Calculated properties

Sc4Pd5Ag intermetallic in P4/mmm, (110) slab, d_slab = 9.3 Å
functional: r²SCAN
work function Φ: 3.84 eV

WGe2 in Pnma, (001) surface, 17.1 Å film
functional: r²SCAN
density of electronic states g(E) within roughly 0.2 eV on either side of the Fermi level: 0.268 states/eV per atom

yttrium boride (YB4) in P4/mbm, (101) slab, d_slab = 5.2 Å
functional: HSE12s
work function Φ: 3.98 eV
experiment: YB4 (phase not stated): work function 3.45 eV (1890 K, effective work function, approximate, thermionic emission)

GeSbTe in Pnna, sheet, 2L
functional: rev-vdW-DF2
conduction band minimum below the vacuum level: 4.25 eV

francium potassium aluminum chloride (Fr2KAlCl6) in Fm-3m
functional: r²SCAN
calculated largest Eg near the Fermi energy: 5.353 eV
calculated occupied-unoccupied gap: 5.353 eV

Ga7P6As in Cm, neutral vacant P site (VP) (site 6 of 6), 28-atom supercell, elemental reference states
functional: MS1
remark: doubtful: it includes the strain energy of another functional's geometry
ΔEf: 3.54 eV

zirconium titanium nitride (Zr2TiN2) in C2/m, (001) slab, d_slab = 11.3 Å
functional: r2SCAN+D3(BJ)
E_surf: 2.67 J m⁻²

ScCu4P2 in R-3m
functional: GGA-PBEsol
c33: 209.6 GPa
c44: 51.18 GPa
νH: 0.343
longitudinal sound speed in the polycrystalline material: 5.609 km s⁻¹
polycrystalline transverse sound velocity: 2.744 km s⁻¹
ΘD (elastic): 389.4 K

TiNi2Al5 intermetallic, (100) film, approximately 8 Å thick, indexed in the ordered unit cell, with Ru on the outermost Al sites
functional: r²SCAN
density of electronic states g(E) within roughly 0.2 eV on either side of the Fermi level: 0.897 states/eV per atom

EuGa4 intermetallic in I4/mmm, (100) slab, d_slab = 6.5 Å
functional: HISS
work function Φ: 4.17 eV

Ba4Cu3O6Se in Im-3m, neutral O self-interstitial (O_i), 28-atom supercell, elemental reference states
functional: GGA-PBEsol
ΔEf: -0.85 eV

lanthanum zinc silicide (LaZnSi) in P-6m2, (11-20) slab, d_slab = 10.4 Å
functional: r2SCAN+SOC
density of electronic states g(E) within roughly 0.2 eV on either side of the Fermi level: 0.707 states/eV per atom

ordered MoAs0.75P0.25 in Pm, Ni substitutional on As (NiAs) (site 1 of 3), 1 of 12 replaced
functional: SevenNet-0 (machine-learned potential)
substitution energy E_sub: 1.69 eV

Ti3AuAl2 intermetallic in P4/mmm
functional: r²SCAN
enthalpy of formation: -0.45 eV atom⁻¹

lithium magnesium iodide (Li2MgI4) in Cmmm
functional: GGA-PBEsol
calculated largest Eg near the Fermi energy: 3.312 eV
calculated occupied-unoccupied gap: 3.312 eV

Ga3NPSb in Imm2, (100) slab, d_slab = 5.5 Å
functional: r2SCAN+D3(BJ)-ATM
E_surf: 0.77 J m⁻²

tantalum molybdenum boride (TaMoB), (001) film, approximately 8 Å thick, indexed in the ordered unit cell, with Re on the outermost Mo sites
functional: GGA-PBEsol
average nearest-neighbour interatomic distance: 2.202 Å
thickness d from the bottommost to the topmost atom: 6.140 Å
first-neighbor distance from a substitutional site to the film's host atoms: 2.443 Å

AuAlS2 in R-3m, neutral S vacancy, 64-atom cell
functional: HSE
calculated largest Eg near the Fermi energy: 2.502 eV
calculated occupied-unoccupied gap: 2.502 eV

BaZrO3 in I4/mcm, V substituting for Zr, 1 in 8
functional: r²SCAN
cell parameter a: 5.914 Å
lattice parameter c: 8.338 Å
average distance from the dopant site to its 6 nearest neighbors: 1.993 Å
relative change in mean atomic volume: -1.934 %

magnesium cadmium zinc selenide (Mg3Cd2ZnSe6) in P3m1, neutral vacant Mg site (VMg) (site 1 of 3), 48-atom supercell, elemental reference states
functional: mBEEF
remark: doubtful: it includes the strain energy of another functional's geometry
ΔEf: 5.21 eV

HfTaCN in P3m1, O substitutional on C (OC), 1 of 9 replaced
functional: mTASK
density of electronic states g(E) within roughly 0.4 eV on either side of the Fermi level: 0.227 states/eV per atom

RhPd intermetallic in P3m1, (11-20) slab, d_slab = 6.8 Å
functional: optB88-vdW
work function Φ: 5.00 eV

Pt3Ag3Te8 in R-3m
functional: optB88-vdW
density of electronic states g(E) within roughly 0.4 eV on either side of the Fermi level: 0.540 states/eV per atom

AuCu3 intermetallic in Pmmm, Pd substitutional on Au (PdAu), 1 of 8 replaced
functional: BEEF-vdW
density of electronic states g(E) within roughly 0.4 eV on either side of the Fermi level: 0.284 states/eV per atom